First-principles data

| compound | system | functional | remark | transition level above valence band (+2/+1) [eV] | transition level below conduction band (+2/+1) [eV] |
|---|---|---|---|---|---|
| 4H-CSi | defect pair of Si-site Mg and C-site F | hybrid DFT (HSE06) | at or just beyond a band edge in HSE06 | 0.00 | 3.14 |